DFT results

When orthorhombic Ti5AlMo3Ni3 (space group Cmm2) is calculated with HISS (remark: doubtful: the cell and its end members may not have kept one structure), the energy of mixing from Ti2MoNi and Al2MoNi in the P4/mmm structure is 3.422 meV/atom.
We ran MACE-MPA-0 (machine-learned potential) on orthorhombic TiAlMoNi (space group Cmm2) (remark: doubtful: the cell and its end members may not have kept one structure) and found that its energy of mixing from Ti2MoNi and Al2MoNi in the P4/mmm structure is -9.504 meV/atom.